DFT results

According to RPBE on rescaled PBEsol geometries, an isolated [100] nanowire with a diameter of 0.73 nm, made of Ni in Fm-3m, no. 225 (14 atoms per unit cell, T = 300 K, transport along the wire axis) (remark: not checked against measurements; a lower magnetic state may have been missed) has a ballistic conductance at -0.2 eV relative to the Fermi level of 5.69 G₀, a ballistic conductance at -0.1 eV relative to the Fermi level of 6.59 G₀, a ballistic conductance at +0.1 eV relative to the Fermi level of 6.72 G₀ and a ballistic conductance at +0.2 eV relative to the Fermi level of 5.45 G₀.
According to PBEsol + non-self-consistent spin-orbit coupling on rescaled r2SCAN geometries, a free-standing 0.96 nm diameter [110] nanowire of Al3Zr in I4/mmm (D023 structure, 24 atoms per repeat, as Al18Zr6, 300 K, current along the wire) (remark: not checked against measurements; functionals differ widely on its moments) has a ballistic conductance at -0.2 eV relative to the Fermi level of 2.85 G₀, a ballistic conductance at -0.1 eV relative to the Fermi level of 1.78 G₀, a ballistic conductance at +0.1 eV relative to the Fermi level of 4.52 G₀ and a ballistic conductance at +0.2 eV relative to the Fermi level of 3.92 G₀.
At the RPBE on rescaled r2SCAN geometries level, an isolated [100] nanowire with a diameter of 1.09 nm, made of Pt2Si (platinum silicide) in I4/mmm, no. 139 (24-atom Pt16Si8 repeat unit, axial transport at 300 K) (remark: not checked against measurements) shows a G_ball of 8.24 G₀, a ballistic conductance normalised to cross-sectional area of 0.662 ×10¹⁵ S/m², a per-area ballistic conductance ratio (G/A)/(G/A)_bulk of 1.36 and a σ/σ_bulk (same constant τ) of 0.647.
At the r²SCAN level, an isolated [100] nanowire with a diameter of 1.47 nm, made of TiSi2 (titanium silicide) in Cmcm, no. 63 (42-atom Ti14Si28 repeat unit, axial transport at 300 K) (remark: not checked against measurements; magnetic here, unlike the bulk, perhaps spuriously; functionals differ widely on its moments; its moments gain little, and may vanish with more k-points) shows a ballistic conductance at -0.2 eV relative to the Fermi level of 7.88 G₀, a ballistic conductance at -0.1 eV relative to the Fermi level of 7.03 G₀, a ballistic conductance at +0.1 eV relative to the Fermi level of 5.31 G₀ and a ballistic conductance at +0.2 eV relative to the Fermi level of 4.94 G₀.
At the RPBE on rescaled r2SCAN geometries level, a free-standing 0.59 nm diameter [100] nanowire of AuAl2 in Fm-3m (9 atoms per repeat, as Al6Au3, 300 K, current along the wire) (remark: not checked against measurements; partly reconstructed from the ideal cut; run without spin, though it may be magnetic) shows a G_ball of 2.88 G₀, a ballistic conductance normalised to cross-sectional area of 0.800 ×10¹⁵ S/m², a per-area ballistic conductance ratio (G/A)/(G/A)_bulk of 1.10 and a σ/σ_bulk (same constant τ) of 0.525.
At the PBEsol on rescaled r2SCAN geometries level, an isolated [2-1-10] nanowire with a diameter of 1.08 nm, made of Ni2Al3 intermetallic in P-3m1, no. 164 (27-atom Al16Ni11 repeat unit, axial transport at 300 K) (remark: not checked against measurements) shows a ballistic conductance at -0.2 eV relative to the Fermi level of 6.95 G₀, a ballistic conductance at -0.1 eV relative to the Fermi level of 5.65 G₀, a ballistic conductance at +0.1 eV relative to the Fermi level of 6.34 G₀ and a ballistic conductance at +0.2 eV relative to the Fermi level of 5.70 G₀.
According to RPBE on rescaled r2SCAN geometries, a free-standing 1.18 nm diameter [2-1-10] nanowire of Pt2Al3 in P-3m1 (29 atoms per repeat, as Al17Pt12, 300 K, current along the wire) (remark: not checked against measurements; partly reconstructed from the ideal cut) has a G_ball of 5.65 G₀, a ballistic conductance normalised to cross-sectional area of 0.389 ×10¹⁵ S/m², a per-area ballistic conductance ratio (G/A)/(G/A)_bulk of 0.821 and a σ/σ_bulk (same constant τ) of 0.380.
According to RPBE on rescaled r2SCAN geometries, an isolated [2-1-10] nanowire with a diameter of 1.08 nm, made of Ta2N (tantalum nitride) in P-3m1, no. 164 (21-atom Ta14N7 repeat unit, axial transport at 300 K) (remark: not checked against measurements) has a G_ball of 4.40 G₀, a ballistic conductance normalised to cross-sectional area of 0.367 ×10¹⁵ S/m², a per-area ballistic conductance ratio (G/A)/(G/A)_bulk of 0.540, a σ/σ_bulk (same constant τ) of 0.244 and a percentage of ballistic conductance carried by majority-spin electrons of 48 %.
At the PBEsol + non-self-consistent spin-orbit coupling on rescaled r2SCAN geometries level, a free-standing 0.42 nm diameter [111] nanowire of TaN in Fm-3m (10 atoms per repeat, as Ta5N5, 300 K, current along the wire) (remark: not checked against measurements; gapped, so only thermal carriers conduct and the value is very unsure) shows a G_ball of 0.0012 G₀, a ballistic conductance normalised to cross-sectional area of 0.0007 ×10¹⁵ S/m², a per-area ballistic conductance ratio (G/A)/(G/A)_bulk of 0.0004 and a σ/σ_bulk (same constant τ) of 0.0001.
At the RPBE on rescaled r2SCAN geometries level, an isolated [110] nanowire with a diameter of 0.78 nm, made of W2N (tungsten nitride) in I41/amd, no. 141 (24-atom W16N8 repeat unit, axial transport at 300 K) (remark: not checked against measurements; partly reconstructed from the ideal cut; functionals differ widely on its moments; its moments gain little, and may vanish with more k-points) shows a ballistic conductance at -0.2 eV relative to the Fermi level of 1.87 G₀, a ballistic conductance at -0.1 eV relative to the Fermi level of 1.89 G₀, a ballistic conductance at +0.1 eV relative to the Fermi level of 1.61 G₀ and a ballistic conductance at +0.2 eV relative to the Fermi level of 1.82 G₀.
According to PBEsol on rescaled r2SCAN geometries, an isolated [010] nanowire with a diameter of 0.81 nm, made of Ni2Si (nickel silicide) in Pnma, no. 62 (18-atom Ni12Si6 repeat unit, axial transport at 300 K) (remark: not checked against measurements; partly reconstructed from the ideal cut) has a ballistic conductance at -0.2 eV relative to the Fermi level of 4.80 G₀, a ballistic conductance at -0.1 eV relative to the Fermi level of 4.37 G₀, a ballistic conductance at +0.1 eV relative to the Fermi level of 4.55 G₀ and a ballistic conductance at +0.2 eV relative to the Fermi level of 4.16 G₀.
According to RPBE on rescaled r2SCAN geometries, a free-standing 0.98 nm diameter [001] nanowire of Cu3Al in Pmmn (with the a axis shorter than b, 28 atoms per repeat, as Al7Cu21, 300 K, current along the wire) (remark: not checked against measurements; very sensitive to the Fermi level) has a ballistic conductance at -0.2 eV relative to the Fermi level of 6.41 G₀, a ballistic conductance at -0.1 eV relative to the Fermi level of 7.94 G₀, a ballistic conductance at +0.1 eV relative to the Fermi level of 6.27 G₀ and a ballistic conductance at +0.2 eV relative to the Fermi level of 6.50 G₀.
According to PBEsol on rescaled r2SCAN geometries, an isolated [110] nanowire with a diameter of 1.21 nm, made of Ru2Al3 intermetallic in I4/mmm, no. 139 (37-atom Al22Ru15 repeat unit, axial transport at 300 K) (remark: not checked against measurements; functionals differ widely on its moments) has a ballistic conductance at -0.2 eV relative to the Fermi level of 5.48 G₀, a ballistic conductance at -0.1 eV relative to the Fermi level of 5.49 G₀, a ballistic conductance at +0.1 eV relative to the Fermi level of 6.08 G₀ and a ballistic conductance at +0.2 eV relative to the Fermi level of 6.51 G₀.
According to RPBE on rescaled r2SCAN geometries, an isolated [10-10] nanowire with a diameter of 0.45 nm, made of TaSi2 (tantalum silicide) in P6222, no. 180 (9-atom Ta3Si6 repeat unit, axial transport at 300 K) (remark: not checked against measurements; partly reconstructed from the ideal cut) has a ballistic conductance at -0.2 eV relative to the Fermi level of 2.00 G₀, a ballistic conductance at -0.1 eV relative to the Fermi level of 1.99 G₀, a ballistic conductance at +0.1 eV relative to the Fermi level of 1.93 G₀ and a ballistic conductance at +0.2 eV relative to the Fermi level of 1.28 G₀.
At the RPBE on rescaled r2SCAN geometries level, an isolated [0001] nanowire with a diameter of 0.61 nm, made of VSi2 (vanadium silicide) in P6222, no. 180 (15-atom V5Si10 repeat unit, axial transport at 300 K) (remark: not checked against measurements; partly reconstructed from the ideal cut; functionals differ widely on its moments; its moments gain little, and may vanish with more k-points) shows a G_ball of 2.21 G₀, a ballistic conductance normalised to cross-sectional area of 0.564 ×10¹⁵ S/m², a per-area ballistic conductance ratio (G/A)/(G/A)_bulk of 1.36, a σ/σ_bulk (same constant τ) of 0.977 and a percentage of ballistic conductance carried by majority-spin electrons of 42 %.
At the RPBE on rescaled r2SCAN geometries level, an isolated [0001] nanowire with a diameter of 0.65 nm, made of Re in P63/mmc, no. 194 (10 atoms per unit cell, T = 300 K, transport along the wire axis) (remark: not checked against measurements) shows a G_ball of 6.01 G₀, a ballistic conductance normalised to cross-sectional area of 1.39 ×10¹⁵ S/m², a per-area ballistic conductance ratio (G/A)/(G/A)_bulk of 0.932 and a σ/σ_bulk (same constant τ) of 0.723.
At the r²SCAN level, an isolated [001] nanowire with a diameter of 0.63 nm, made of Al3Hf intermetallic in I4/mmm, no. 139 (D0₂₂ structure, 16 atoms per repeat, Al12Hf4, 300 K, current along the wire axis) (remark: not checked against measurements; partly reconstructed from the ideal cut; magnetic here, unlike the bulk, perhaps spuriously) shows a ballistic conductance at -0.2 eV relative to the Fermi level of 1.36 G₀, a ballistic conductance at -0.1 eV relative to the Fermi level of 0.624 G₀, a ballistic conductance at +0.1 eV relative to the Fermi level of 0.834 G₀ and a ballistic conductance at +0.2 eV relative to the Fermi level of 1.46 G₀.
According to PBEsol + non-self-consistent spin-orbit coupling on rescaled r2SCAN geometries, an isolated [100] nanowire with a diameter of 1.01 nm, made of TaC (tantalum carbide) in Fm-3m, no. 225 (32-atom Ta16C16 repeat unit, axial transport at 300 K) (remark: not checked against measurements) has a ballistic conductance at -0.2 eV relative to the Fermi level of 7.66 G₀, a ballistic conductance at -0.1 eV relative to the Fermi level of 8.33 G₀, a ballistic conductance at +0.1 eV relative to the Fermi level of 9.99 G₀ and a ballistic conductance at +0.2 eV relative to the Fermi level of 9.74 G₀.
According to RPBE on rescaled r2SCAN geometries, a free-standing 0.76 nm diameter [2-1-10] nanowire of Pd2Al3 in P-3m1 (12 atoms per repeat, as Al7Pd5, 300 K, current along the wire) (remark: not checked against measurements; partly reconstructed from the ideal cut) has a G_ball of 3.32 G₀, a ballistic conductance normalised to cross-sectional area of 0.553 ×10¹⁵ S/m², a per-area ballistic conductance ratio (G/A)/(G/A)_bulk of 1.01 and a σ/σ_bulk (same constant τ) of 0.566.
At the PBEsol + non-self-consistent spin-orbit coupling on rescaled r2SCAN geometries level, an isolated [110] nanowire with a diameter of 0.8 nm, made of OsAl intermetallic in Pm-3m, no. 221 (16-atom Al8Os8 repeat unit, axial transport at 300 K) (remark: not checked against measurements; partly reconstructed from the ideal cut; functionals differ widely on its moments; its moments gain little, and may vanish with more k-points; run without spin, though it may be magnetic) shows a G_ball of 4.83 G₀, a ballistic conductance normalised to cross-sectional area of 0.737 ×10¹⁵ S/m², a per-area ballistic conductance ratio (G/A)/(G/A)_bulk of 0.589 and a σ/σ_bulk (same constant τ) of 0.259.
At the RPBE on rescaled r2SCAN geometries level, an isolated [001] nanowire with a diameter of 1.27 nm, made of TiAl intermetallic in P4/mmm, no. 123 (four-atom-cell indices, 32 atoms/period as Al16Ti16, 300 K, current along the axis) (remark: not checked against measurements) shows a G_ball of 8.01 G₀, a ballistic conductance normalised to cross-sectional area of 0.480 ×10¹⁵ S/m², a per-area ballistic conductance ratio (G/A)/(G/A)_bulk of 0.670, a σ/σ_bulk (same constant τ) of 0.411 and a percentage of ballistic conductance carried by majority-spin electrons of 49 %.
According to PBEsol + non-self-consistent spin-orbit coupling on rescaled r2SCAN geometries, an isolated [100] nanowire with a diameter of 0.45 nm, made of PdSi (palladium silicide) in Pnma, no. 62 (6-atom Pd3Si3 repeat unit, axial transport at 300 K) (remark: not checked against measurements; partly reconstructed from the ideal cut; gapped, so only thermal carriers conduct and the value is very unsure) has a G_ball of 0.0045 G₀, a ballistic conductance normalised to cross-sectional area of 0.0022 ×10¹⁵ S/m², a per-area ballistic conductance ratio (G/A)/(G/A)_bulk of 0.0037 and a σ/σ_bulk (same constant τ) of 0.0010.
At the PBEsol + non-self-consistent spin-orbit coupling on rescaled r2SCAN geometries level, an isolated [100] nanowire with a diameter of 0.82 nm, made of PtAl2 intermetallic in Fm-3m, no. 225 (18-atom Al12Pt6 repeat unit, axial transport at 300 K) (remark: not checked against measurements) shows a ballistic conductance at -0.2 eV relative to the Fermi level of 2.95 G₀, a ballistic conductance at -0.1 eV relative to the Fermi level of 3.09 G₀, a ballistic conductance at +0.1 eV relative to the Fermi level of 3.62 G₀ and a ballistic conductance at +0.2 eV relative to the Fermi level of 2.15 G₀.
At the RPBE on rescaled r2SCAN geometries level, an isolated [2-1-10] nanowire with a diameter of 1.16 nm, made of Cu2Al3 intermetallic in P-3m1, no. 164 (30-atom Al18Cu12 repeat unit, axial transport at 300 K) (remark: not checked against measurements; functionals differ widely on its moments) shows a ballistic conductance at -0.2 eV relative to the Fermi level of 8.16 G₀, a ballistic conductance at -0.1 eV relative to the Fermi level of 8.60 G₀, a ballistic conductance at +0.1 eV relative to the Fermi level of 9.10 G₀ and a ballistic conductance at +0.2 eV relative to the Fermi level of 9.36 G₀.
At the PBEsol + non-self-consistent spin-orbit coupling on rescaled r2SCAN geometries level, an isolated [0001] nanowire with a diameter of 0.82 nm, made of Al3Ir intermetallic in P63/mmc, no. 194 (27-atom Al20Ir7 repeat unit, axial transport at 300 K) (remark: not checked against measurements; partly reconstructed from the ideal cut) shows a ballistic conductance at -0.2 eV relative to the Fermi level of 1.70 G₀, a ballistic conductance at -0.1 eV relative to the Fermi level of 2.27 G₀, a ballistic conductance at +0.1 eV relative to the Fermi level of 2.83 G₀ and a ballistic conductance at +0.2 eV relative to the Fermi level of 2.99 G₀.